Relaxed structures from a DFT study of Si on P's site at the In core of the Lomer edge dislocation in InP (F-43m)

They can include metastable forms and reference structures, such as a clean host or a free molecule. Learned potentials proposed many of the starting structures, and made any amorphous part.

The defect in the dipole's cell (In280P279Si, charge +1), relaxed in r2SCAN:
560
Lattice="20.6708 -20.9767 -2.0937 20.6722 20.9767 2.0832 0 0 16.707" pbc="T T T"
In 20.708 -18.761 -0.009
P 22.86 -17.253 -0.01
P 18.731 -17.21 -0.006
In 21.268 -12.774 -0.009
In 25.391 -12.789 -0.005
In 17.218 -12.656 -0.004
In 13.136 -12.456 -0.003
P 27.556 -11.339 -0.004
P 19.285 -11.201 -0.005
P 23.342 -11.248 0
P 11.024 -11.104 -0.001
P 15.238 -11.109 0
In 8.941 -6.946 0.008
In 13.108 -6.95 0.006
In 17.202 -6.84 -0.002
In 21.208 -6.741 -0.006
In 25.361 -6.735 -0.008
In 29.585 -6.647 -0.008
In 33.807 -6.644 -0.008
P 11.027 -5.579 0.025
P 6.934 -5.448 0.011
P 15.111 -5.445 0.012
P 19.127 -5.226 -0.002
P 23.239 -5.222 -0.005
P 27.416 -5.171 -0.007
P 35.973 -5.17 -0.009
P 31.695 -5.055 -0.008
In 1.561 -0.767 0.01
In 5.697 -0.827 0.016
In 16.331 -0.835 0.011
In 20.484 -0.762 -0.002
In 24.69 -0.734 -0.006
In 38.702 -0.731 -0.01
In 28.97 -0.647 -0.007
In 34.422 -0.646 -0.009
In 9.65 -1.187 0.072
In 12.381 -1.164 0.066
P 20.23 -20.205 2.082
In 23.129 -15.78 2.078
In 19.011 -15.747 2.082
P 25.28 -14.302 2.083
P 21.114 -14.247 2.082
P 17.123 -14.087 2.084
In 19.303 -9.757 2.084
In 23.364 -9.752 2.085
In 27.551 -9.79 2.08
In 11.024 -9.705 2.088
In 15.231 -9.709 2.087
P 8.92 -8.341 2.094
P 13.13 -8.344 2.093
P 17.274 -8.255 2.087
P 21.312 -8.212 2.085
P 25.452 -8.249 2.083
P 29.623 -8.197 2.082
In 11.031 -4.145 2.099
In 7.045 -4.017 2.095
In 14.994 -4.012 2.094
In 18.907 -3.762 2.085
In 23.022 -3.737 2.083
In 27.266 -3.659 2.081
In 36.126 -3.657 2.079
In 31.697 -3.505 2.08
P 9.078 -2.61 2.1
P 12.973 -2.587 2.093
P 5.245 -2.283 2.091
P 16.795 -2.274 2.089
P 20.885 -2.216 2.084
P 25.048 -2.203 2.082
P 38.339 -2.203 2.079
P 29.366 -2.113 2.081
P 34.024 -2.112 2.08
In 8.469 2.019 2.086
In 13.523 2.036 2.096
In 4.211 2.187 2.08
In 17.83 2.193 2.087
In 22.012 2.217 2.084
In 26.104 2.25 2.082
In 37.288 2.251 2.078
In 29.919 2.758 2.081
In 33.472 2.757 2.08
P 11.014 3.217 2.084
P 6.449 3.632 2.103
P 15.581 3.618 2.085
P 19.855 3.722 2.084
P 23.987 3.767 2.083
P 27.811 4.071 2.081
P 35.579 4.07 2.079
P 31.695 4.471 2.08
In 8.956 8.03 2.088
In 13.101 8.026 2.087
In 17.317 8.178 2.084
In 21.453 8.205 2.083
In 25.503 8.324 2.083
In 29.584 8.522 2.082
P 11.031 9.627 2.092
P 15.165 9.637 2.086
P 19.369 9.715 2.084
P 23.434 9.776 2.081
P 27.482 9.87 2.085
In 25.514 14.138 2.083
In 17.357 14.244 2.085
In 21.508 14.235 2.084
P 23.587 15.748 2.084
P 19.477 15.753 2.084
In 20.707 -18.761 4.17
P 22.86 -17.253 4.171
P 18.732 -17.209 4.172
In 21.269 -12.773 4.171
In 25.398 -12.799 4.171
In 17.22 -12.657 4.172
In 13.137 -12.458 4.173
P 23.348 -11.255 4.171
P 27.554 -11.339 4.17
P 19.286 -11.201 4.173
P 11.024 -11.109 4.173
P 15.24 -11.112 4.172
In 8.946 -6.928 4.175
In 13.104 -6.933 4.175
In 17.196 -6.833 4.173
In 21.204 -6.735 4.171
In 25.361 -6.731 4.17
In 29.585 -6.644 4.169
In 33.808 -6.641 4.168
P 11.028 -5.559 4.177
P 6.931 -5.444 4.176
P 15.112 -5.437 4.175
P 19.125 -5.223 4.172
P 23.238 -5.22 4.171
P 27.416 -5.169 4.17
P 35.974 -5.168 4.168
P 31.695 -5.053 4.169
In 9.646 -1.224 4.171
In 12.386 -1.217 4.174
In 1.563 -0.766 4.176
In 5.71 -0.84 4.175
In 16.319 -0.832 4.173
In 20.478 -0.762 4.172
In 24.688 -0.733 4.171
In 38.703 -0.732 4.166
In 28.97 -0.646 4.17
In 34.423 -0.645 4.168
P 7.93 0.609 4.175
P 14.101 0.622 4.172
P 3.745 0.741 4.174
P 18.29 0.744 4.172
P 22.485 0.772 4.171
P 26.701 0.83 4.171
P 36.689 0.831 4.167
P 30.578 1.378 4.169
P 32.811 1.377 4.169
In 11.014 4.82 4.169
In 6.652 5.113 4.179
In 15.384 5.117 4.172
In 19.59 5.198 4.171
In 23.711 5.232 4.171
In 27.696 5.503 4.169
In 35.696 5.502 4.168
In 31.696 5.822 4.168
P 8.919 6.456 4.175
P 13.12 6.453 4.173
P 17.433 6.668 4.172
P 21.605 6.728 4.171
P 25.597 6.892 4.17
P 29.59 7.131 4.169
P 33.802 7.131 4.168
In 11.027 11.185 4.176
In 15.167 11.187 4.174
In 19.348 11.217 4.173
In 23.415 11.22 4.17
In 27.49 11.271 4.173
P 17.265 12.724 4.173
P 25.444 12.719 4.171
P 13.099 12.782 4.176
P 21.399 12.756 4.171
In 19.693 17.236 4.175
In 23.805 17.211 4.175
P 21.824 18.751 4.176
In 8.491 2.023 6.249
In 13.527 2.033 6.248
P 20.229 -20.204 6.261
In 23.13 -15.779 6.262
In 19.011 -15.746 6.261
P 25.284 -14.305 6.258
P 21.114 -14.246 6.26
P 17.123 -14.086 6.261
In 19.303 -9.757 6.262
In 23.364 -9.751 6.256
In 27.552 -9.791 6.258
In 11.024 -9.707 6.259
In 15.234 -9.712 6.258
P 8.92 -8.344 6.254
P 13.132 -8.349 6.253
P 17.274 -8.256 6.26
P 21.312 -8.212 6.258
P 25.453 -8.249 6.257
P 29.623 -8.197 6.256
In 11.025 -4.138 6.252
In 7.047 -4.016 6.254
In 14.992 -4.011 6.255
In 18.905 -3.762 6.259
In 23.021 -3.737 6.259
In 27.265 -3.659 6.259
In 36.127 -3.658 6.257
In 31.697 -3.505 6.258
P 9.073 -2.596 6.252
P 12.971 -2.586 6.256
P 5.244 -2.284 6.26
P 16.792 -2.274 6.257
P 20.883 -2.216 6.26
P 25.048 -2.203 6.259
P 38.341 -2.202 6.255
P 29.366 -2.112 6.258
P 34.025 -2.112 6.257
In 4.207 2.186 6.26
In 17.829 2.193 6.257
In 22.011 2.217 6.258
In 26.104 2.251 6.259
In 37.288 2.251 6.255
In 29.919 2.758 6.257
In 33.472 2.758 6.257
P 11.016 3.218 6.26
P 6.453 3.618 6.262
P 15.58 3.619 6.261
P 19.854 3.722 6.26
P 23.986 3.767 6.259
P 27.811 4.071 6.258
P 35.579 4.07 6.257
P 31.695 4.472 6.257
In 8.945 8.022 6.26
In 13.096 8.023 6.26
In 17.314 8.177 6.262
In 21.45 8.203 6.259
In 25.502 8.323 6.258
In 29.583 8.52 6.257
P 11.023 9.619 6.262
P 15.16 9.635 6.261
P 19.366 9.713 6.261
P 23.432 9.773 6.258
P 27.481 9.867 6.257
In 25.519 14.14 6.259
In 17.356 14.243 6.262
In 21.507 14.233 6.26
P 23.585 15.743 6.26
P 19.475 15.75 6.262
P 18.733 -17.21 8.35
In 25.391 -12.788 8.344
In 17.219 -12.656 8.35
In 13.136 -12.456 8.35
P 27.556 -11.339 8.343
P 23.342 -11.248 8.341
P 11.024 -11.105 8.349
P 15.239 -11.11 8.347
In 13.111 -6.954 8.338
In 8.941 -6.949 8.341
In 17.201 -6.839 8.348
In 21.207 -6.741 8.349
In 25.361 -6.735 8.348
In 29.585 -6.647 8.347
In 33.806 -6.645 8.345
P 11.029 -5.584 8.318
P 6.932 -5.453 8.333
P 15.11 -5.444 8.336
P 19.127 -5.226 8.346
P 23.239 -5.222 8.347
P 27.416 -5.171 8.346
P 35.973 -5.17 8.345
P 31.694 -5.055 8.345
In 9.648 -1.175 8.281
In 12.38 -1.164 8.283
In 5.697 -0.845 8.341
In 16.331 -0.836 8.337
In 20.482 -0.761 8.346
In 24.689 -0.733 8.347
In 38.702 -0.732 8.344
In 28.97 -0.646 8.347
In 34.423 -0.645 8.345
P 7.911 0.62 8.341
P 14.118 0.634 8.342
P 18.292 0.746 8.347
P 22.485 0.773 8.348
P 26.701 0.83 8.348
P 36.689 0.831 8.344
P 30.578 1.378 8.346
P 32.811 1.377 8.346
In 11.014 4.828 8.342
In 6.657 5.109 8.345
In 19.589 5.2 8.347
In 23.71 5.232 8.347
In 27.696 5.504 8.346
In 35.696 5.502 8.345
In 31.696 5.823 8.346
P 8.919 6.458 8.349
P 21.605 6.729 8.348
P 25.596 6.892 8.347
P 29.59 7.131 8.346
P 33.802 7.131 8.345
In 11.027 11.185 8.347
In 15.165 11.186 8.349
In 19.348 11.216 8.349
In 23.413 11.218 8.347
In 27.49 11.269 8.343
P 17.263 12.722 8.349
P 25.442 12.715 8.344
P 13.098 12.782 8.348
P 21.399 12.754 8.348
In 19.695 17.238 8.348
In 23.804 17.208 8.346
P 21.829 18.756 8.347
In 20.71 -18.76 8.351
P 22.863 -17.252 8.351
In 21.269 -12.774 8.352
P 19.285 -11.201 8.35
In 1.56 -0.765 8.351
P 3.742 0.743 8.353
In 15.38 5.113 8.351
P 13.12 6.455 8.35
P 17.43 6.665 8.351
P 9.117 -2.67 10.321
P 12.927 -2.639 10.34
P 20.223 -20.205 10.438
In 23.139 -15.782 10.45
In 19.012 -15.746 10.44
P 21.117 -14.251 10.438
P 25.281 -14.293 10.414
P 17.122 -14.086 10.438
In 19.303 -9.757 10.439
In 23.367 -9.76 10.437
In 27.552 -9.799 10.437
In 11.024 -9.71 10.438
In 15.234 -9.714 10.435
P 8.918 -8.345 10.432
P 13.131 -8.347 10.43
P 17.272 -8.254 10.439
P 25.453 -8.254 10.435
P 21.315 -8.216 10.437
P 29.622 -8.201 10.434
In 11.031 -4.261 10.436
In 7.017 -4.051 10.418
In 15.017 -4.042 10.423
In 18.908 -3.768 10.434
In 23.021 -3.74 10.436
In 27.265 -3.661 10.435
In 36.127 -3.659 10.433
In 31.697 -3.507 10.434
P 5.253 -2.281 10.438
P 16.786 -2.274 10.432
P 20.881 -2.217 10.434
P 25.046 -2.204 10.435
P 38.341 -2.204 10.432
P 29.365 -2.114 10.435
P 34.024 -2.113 10.433
In 8.492 2.021 10.418
In 13.498 2.039 10.405
In 4.217 2.193 10.439
In 17.824 2.2 10.425
In 22.01 2.218 10.435
In 26.103 2.251 10.436
In 37.289 2.251 10.433
In 29.918 2.759 10.434
In 33.472 2.758 10.434
P 11.012 3.228 10.437
P 6.464 3.625 10.426
P 15.565 3.612 10.444
P 19.852 3.724 10.436
P 23.985 3.768 10.436
P 27.81 4.071 10.435
P 35.579 4.07 10.434
P 31.695 4.472 10.434
In 8.957 8.031 10.438
In 13.099 8.026 10.439
In 17.316 8.179 10.438
In 21.452 8.204 10.437
In 25.503 8.324 10.434
In 29.584 8.521 10.434
P 11.031 9.628 10.433
P 15.163 9.636 10.438
P 19.368 9.715 10.438
P 23.433 9.775 10.437
P 27.482 9.869 10.432
In 25.513 14.132 10.432
In 17.355 14.242 10.437
In 21.507 14.232 10.436
P 23.586 15.744 10.434
P 19.475 15.75 10.435
In 20.709 -18.756 12.527
P 22.863 -17.274 12.526
P 18.726 -17.212 12.526
In 21.27 -12.775 12.525
In 25.399 -12.816 12.524
In 17.218 -12.656 12.526
In 13.137 -12.457 12.527
P 23.352 -11.261 12.524
P 27.556 -11.348 12.523
P 19.286 -11.202 12.526
P 11.024 -11.105 12.528
P 15.238 -11.108 12.527
In 8.921 -6.966 12.528
In 13.127 -6.971 12.527
In 17.199 -6.835 12.526
In 21.207 -6.742 12.525
In 25.361 -6.737 12.524
In 29.585 -6.649 12.523
In 33.807 -6.645 12.522
P 11.027 -5.618 12.527
P 6.94 -5.434 12.529
P 15.105 -5.432 12.527
P 19.126 -5.224 12.526
P 23.238 -5.223 12.524
P 27.416 -5.172 12.523
P 35.974 -5.17 12.522
P 31.695 -5.056 12.522
In 9.079 -1.549 12.508
In 12.956 -1.523 12.532
In 1.55 -0.772 12.523
In 5.634 -0.823 12.53
In 16.404 -0.831 12.526
In 20.498 -0.768 12.525
In 24.692 -0.734 12.524
In 38.7 -0.732 12.521
In 28.971 -0.647 12.523
In 34.421 -0.646 12.522
P 7.948 0.627 12.539
P 14.102 0.659 12.531
P 3.701 0.762 12.534
P 18.321 0.773 12.526
P 22.491 0.776 12.524
P 26.702 0.831 12.524
P 36.686 0.83 12.52
P 30.577 1.378 12.522
P 32.81 1.377 12.522
In 11.019 4.833 12.536
In 6.663 5.113 12.54
In 15.384 5.12 12.528
In 19.591 5.199 12.526
In 23.712 5.233 12.525
In 27.697 5.504 12.523
In 35.696 5.503 12.522
In 31.696 5.823 12.522
P 8.933 6.471 12.51
P 13.127 6.459 12.527
P 17.435 6.668 12.526
P 21.606 6.729 12.525
P 25.598 6.893 12.524
P 29.59 7.133 12.522
P 33.802 7.132 12.521
In 11.026 11.179 12.529
In 15.167 11.187 12.527
In 19.349 11.218 12.526
In 23.416 11.221 12.525
In 27.487 11.266 12.52
P 17.265 12.724 12.526
P 25.446 12.722 12.525
P 13.097 12.779 12.527
P 21.401 12.757 12.526
In 19.694 17.234 12.523
In 23.804 17.206 12.521
P 21.828 18.751 12.519
P 20.226 -20.208 14.613
In 23.137 -15.782 14.602
In 19.011 -15.746 14.612
P 21.115 -14.25 14.612
P 25.281 -14.294 14.631
P 17.122 -14.085 14.615
In 19.303 -9.757 14.613
In 23.367 -9.761 14.61
In 27.551 -9.799 14.609
In 11.024 -9.709 14.617
In 15.234 -9.714 14.618
P 8.919 -8.344 14.624
P 13.131 -8.348 14.624
P 17.272 -8.253 14.614
P 25.453 -8.254 14.612
P 21.315 -8.216 14.613
P 29.622 -8.201 14.611
In 11.024 -4.253 14.613
In 7.021 -4.041 14.635
In 15.02 -4.044 14.633
In 18.908 -3.768 14.617
In 23.021 -3.74 14.613
In 27.265 -3.661 14.611
In 36.128 -3.658 14.61
In 31.697 -3.507 14.611
P 5.255 -2.274 14.625
P 16.786 -2.273 14.622
P 20.881 -2.217 14.616
P 25.046 -2.204 14.613
P 38.342 -2.204 14.609
P 29.365 -2.114 14.611
P 34.024 -2.113 14.61
In 4.263 2.202 14.631
In 17.835 2.201 14.628
In 22.015 2.217 14.615
In 26.105 2.251 14.613
In 37.285 2.25 14.609
In 29.918 2.758 14.611
In 33.47 2.758 14.611
P 11.064 3.223 14.625
Si 6.487 3.624 14.609
P 15.588 3.615 14.612
P 19.861 3.725 14.615
P 23.989 3.768 14.613
P 27.811 4.072 14.611
P 35.576 4.07 14.61
P 31.694 4.472 14.611
In 8.951 8.01 14.618
In 13.099 8.026 14.618
In 17.317 8.179 14.615
In 21.452 8.204 14.614
In 25.505 8.324 14.612
In 29.584 8.521 14.611
P 11.024 9.619 14.617
P 15.164 9.637 14.615
P 19.369 9.715 14.614
P 23.434 9.775 14.613
P 27.483 9.871 14.612
In 25.518 14.143 14.612
In 17.358 14.243 14.615
In 21.509 14.235 14.614
P 23.589 15.75 14.614
P 19.478 15.753 14.614
P 9.118 -2.65 14.709
P 12.93 -2.643 14.72
In 8.533 2.073 14.659
In 13.518 2.055 14.656
P 7.924 0.603 16.709
P 14.123 0.632 16.712
P 3.722 0.737 16.704
P 18.296 0.745 16.705
P 22.488 0.772 16.702
P 26.702 0.83 16.701
P 36.686 0.829 16.697
P 30.577 1.378 16.699
P 32.81 1.377 16.699
In 11.021 4.835 16.713
In 6.66 5.105 16.691
In 15.388 5.116 16.704
In 19.593 5.2 16.704
In 23.713 5.233 16.702
In 27.698 5.504 16.7
In 35.695 5.503 16.698
In 31.696 5.823 16.699
P 8.93 6.47 16.724
P 13.131 6.459 16.706
P 17.436 6.668 16.702
P 21.608 6.73 16.702
P 25.599 6.894 16.701
P 29.59 7.133 16.7
P 33.802 7.132 16.699
In 11.026 11.179 16.704
In 15.167 11.187 16.704
In 19.35 11.218 16.703
In 23.416 11.221 16.7
In 27.488 11.266 16.703
P 17.265 12.724 16.703
P 25.446 12.722 16.699
P 13.097 12.779 16.704
P 21.401 12.757 16.702
In 19.699 17.239 16.703
In 23.807 17.213 16.705
P 21.831 18.758 16.704
